formula  space group  case  functional  remark  result
orthorhombic TaHfSi  #46  -  r²SCAN  -  electron-phonon coupling constant λ 0.376; electrons' mean free path at 300 K 5.339 nm
PtRh3  Pmm2  -  GGA-PBEsol  -  electron-phonon coupling constant λ 0.590; electrons' mean free path at 300 K 3.509 nm
CaLi2In  Fm-3m  on the lattice of CaAu2In  GGA-PBEsol  -  electron-phonon coupling constant λ 0.446; electrons' mean free path at 300 K 5.261 nm
cubic GaRh  #221  on the lattice of CoGa  r²SCAN  -  electron-phonon coupling constant λ 0.173; electrons' mean free path at 300 K 32.13 nm
monoclinic InPd<sub>2</sub>Au<sub>2</sub>  #12  -  r²SCAN  -  electron-phonon coupling constant λ 0.233; electrons' mean free path at 300 K 19.62 nm
orthorhombic Al<sub>2</sub>Rh<sub>4</sub>NbTi  #25  on the lattice of TiNbCo4Al2  GGA-PBEsol  -  electron-phonon coupling constant λ 0.429; electrons' mean free path at 300 K 3.360 nm
orthorhombic ZnNi<sub>2</sub>La<sub>2</sub>  #71  -  GGA-PBEsol  -  electron-phonon coupling constant λ 0.737; electrons' mean free path at 300 K 2.491 nm
cubic CuBa<sub>4</sub>  #221  on the lattice of Ba4Pt  r²SCAN  doubtful  electron-phonon coupling constant λ 0.245; electrons' mean free path at 300 K 5.599 nm
monoclinic CdMg<sub>2</sub>  #15  -  GGA-PBEsol  -  electron-phonon coupling constant λ 0.297; electrons' mean free path at 300 K 17.66 nm
hexagonal GaAgHf<sub>4</sub>N<sub>2</sub>  #187  -  GGA-PBEsol  doubtful  electron-phonon coupling constant λ 0.417
orthorhombic Cu<sub>3</sub>Ag  #65  -  r²SCAN  -  electron-phonon coupling constant λ 0.163; electrons' mean free path at 300 K 32.71 nm
orthorhombic W<sub>4</sub>TaHf  #65  -  r²SCAN  -  electron-phonon coupling constant λ 0.310; electrons' mean free path at 300 K 12.11 nm
cubic Au<sub>3</sub>PdN  #221  -  r²SCAN  -  electron-phonon coupling constant λ 0.290; electrons' mean free path at 300 K 8.229 nm
Nb2N  Pnnm  -  GGA-PBEsol  -  electron-phonon coupling constant λ 0.458; electrons' mean free path at 300 K 5.953 nm
LuAuGe  P63mc  +1% uniaxial strain along [1-100]  GGA-PBEsol  doubtful  electron-phonon coupling constant λ 0.158; electrons' mean free path at 300 K 17.91 nm
orthorhombic TaHfNbC<sub>3</sub>  #44  on the lattice of VHfTaC3  GGA-PBEsol  -  electron-phonon coupling constant λ 0.511; electrons' mean free path at 300 K 7.433 nm